When SiGe:Mg (F-43m, N_Mg = 7.3×10²⁰ cm⁻³, 3.12% of Si sites) (ordered alloy, periodically repeated neutral dopants, lattice constants fixed at the undoped r2SCAN values, no SOC) is calculated with HSE06 on r2SCAN geometries (remark: not checked against measurements; its carriers are neither clearly free nor bound; the valence band edge is ill-defined), the theoretical minority-spin in-gap impurity band centroid above the valence band edge is 0.34 eV, the theoretical minimum energy E$_{min}$ of the impurity-derived minority-spin gap states (vs. VBM) is 0.19 eV, the theoretical energy above E$_{v}$ of the top of the minority-spin impurity band in the band gap is 0.52 eV, the minority-spin (↓) in-gap IB filling is 0.0 %, the weight of the minority-spin in-gap impurity states on the Mg site is 4 % and the fraction of the minority-spin in-gap impurity band localized on the nearest neighbors of Mg is 37 %.
We ran DFT (r2SCAN) on AlAs:O (F-43m, N_O = 6.8×10²⁰ cm⁻³, 3.12% of As sites) (ordered doping, neutral 3m-symmetry centers, lattice parameters constrained to undoped r2SCAN values, excluding spin-orbit coupling) (remark: not checked against measurements) and found that its theoretical minority-spin in-gap impurity band centroid above the valence band edge is 1.81 eV, its theoretical minimum energy E$_{min}$ of the impurity-derived minority-spin gap states (vs. VBM) is 1.36 eV, its theoretical energy above E$_{v}$ of the top of the minority-spin impurity band in the band gap is 1.93 eV, its minority-spin (↓) in-gap IB filling is 0.0 %, its weight of the minority-spin in-gap impurity states on the O site is 11 % and its fraction of the minority-spin in-gap impurity band localized on the nearest neighbors of O is 30 %.
When O-doped 3C-SiC (F-43m) with 6.25% of the Si sites substituted (3.0×10²¹ cm⁻³) (neutral dopant superlattice, r2SCAN cell parameters of the undoped host, mm2 (C$_{2v}$) symmetry at the dopant, SOC excluded) is calculated with LAK on r2SCAN geometries (remark: not checked against measurements), the theoretical minority-spin in-gap impurity band centroid above the valence band edge is 2.03 eV, the theoretical minimum energy E$_{min}$ of the impurity-derived minority-spin gap states (vs. VBM) is 1.76 eV, the theoretical energy above E$_{v}$ of the top of the minority-spin impurity band in the band gap is 2.20 eV, the minority-spin (↓) in-gap IB filling is 0.0 %, the weight of the minority-spin in-gap impurity states on the O site is 9 % and the fraction of the minority-spin in-gap impurity band localized on the nearest neighbors of O is 46 %.
We ran DFT (r2SCAN) on Si:Mg (Fd-3m, [Mg] = 3.9×10²⁰ cm⁻³, 0.781% of Si sites) (periodic charge-neutral doping, pristine r2SCAN lattice constants, SOC not included) (remark: not checked against measurements; its carriers are neither clearly free nor bound; the valence band edge is ill-defined) and found that its theoretical minority-spin in-gap impurity band centroid above the valence band edge is 0.33 eV, its theoretical minimum energy E$_{min}$ of the impurity-derived minority-spin gap states (vs. VBM) is 0.22 eV, its theoretical energy above E$_{v}$ of the top of the minority-spin impurity band in the band gap is 0.46 eV, its minority-spin (↓) in-gap IB filling is 6 %, its weight of the minority-spin in-gap impurity states on the Mg site is 6 % and its fraction of the minority-spin in-gap impurity band localized on the nearest neighbors of Mg is 35 %.
When 2H-MoTe$_{2}$ (P63/mmc) substitutionally doped with phosphorus to 2.6×10²⁰ cm⁻³ (1% of the tellurium sites) (layered bulk crystal, periodic neutral dopants, pristine r2SCAN+rVV10 cell, no SOC) is calculated with TASK on r2SCAN+rVV10 geometries (remark: not checked against measurements; the valence band edge is ill-defined), the theoretical minority-spin in-gap impurity band centroid above the valence band edge is 0.28 eV, the theoretical minimum energy E$_{min}$ of the impurity-derived minority-spin gap states (vs. VBM) is 0.27 eV, the theoretical energy above E$_{v}$ of the top of the minority-spin impurity band in the band gap is 0.29 eV, the minority-spin (↓) in-gap IB filling is 1 %, the weight of the minority-spin in-gap impurity states on the P site is 16 % and the fraction of the minority-spin in-gap impurity band localized on the nearest neighbors of P is 21 %.
We ran TASK on r2SCAN+rVV10 geometries on 2H-WS$_{2}$ (P63/mmc) substitutionally doped with germanium to 7.7×10²⁰ cm⁻³ (2.08% of the sulfur sites) (bulk vdW solid, neutral dopant array, undoped-host lattice parameters from r2SCAN+rVV10, site point group 3m, SOC off) (remark: not checked against measurements; another form is close in energy, and other methods may prefer it) and found that its theoretical minority-spin in-gap impurity band centroid above the valence band edge is 0.15 eV, its theoretical minimum energy E$_{min}$ of the impurity-derived minority-spin gap states (vs. VBM) is 0.10 eV, its theoretical energy above E$_{v}$ of the top of the minority-spin impurity band in the band gap is 0.25 eV, its minority-spin (↓) in-gap IB filling is 2 %, its weight of the minority-spin in-gap impurity states on the Ge site is 16 % and its fraction of the minority-spin in-gap impurity band localized on the nearest neighbors of Ge is 43 %.
We ran LAK on r2SCAN geometries on C-doped AlN (P63mc, 6.25% of Al sites substituted, 3.0×10²¹ cm⁻³) (periodic array of neutral dopants, undoped r2SCAN lattice, site symmetry m, no SOC) (remark: not checked against measurements) and found that its theoretical minority-spin in-gap impurity band centroid above the valence band edge is 0.70 eV, its theoretical minimum energy E$_{min}$ of the impurity-derived minority-spin gap states (vs. VBM) is 0.40 eV, its theoretical energy above E$_{v}$ of the top of the minority-spin impurity band in the band gap is 0.85 eV, its minority-spin (↓) in-gap IB filling is 100 %, its weight of the minority-spin in-gap impurity states on the C site is 2 % and its fraction of the minority-spin in-gap impurity band localized on the nearest neighbors of C is 71 %.
We ran DFT (r2SCAN) on AlAs:C (F-43m, N_C = 6.8×10²⁰ cm⁻³, 3.12% of Al sites) (periodic charge-neutral doping, pristine r2SCAN lattice constants, SOC not included) (remark: not checked against measurements) and found that its theoretical minority-spin in-gap impurity band centroid above the valence band edge is 1.36 eV, its theoretical minimum energy E$_{min}$ of the impurity-derived minority-spin gap states (vs. VBM) is 0.99 eV, its theoretical energy above E$_{v}$ of the top of the minority-spin impurity band in the band gap is 1.46 eV, its minority-spin (↓) in-gap IB filling is 16 %, its weight of the minority-spin in-gap impurity states on the C site is 23 % and its fraction of the minority-spin in-gap impurity band localized on the nearest neighbors of C is 39 %.